First-principles data

[r2SCAN+rVV10] ZnIn₂SeS₃ (P2/m, no. 10): cell volume per atom = 24 Å³ per atom